First-principles data

* monoclinic Zn3TeSe2 (space group Cc, No. 9): r2SCAN+rVV10 ΔE_f -0.72 eV per atom